Computed values

compound & symmetry & method & volume per atom [Å^3/atom] \\
\hline
SnSi₂Ge₃ & I-4m2 & GGA-PBE & 24.3 \\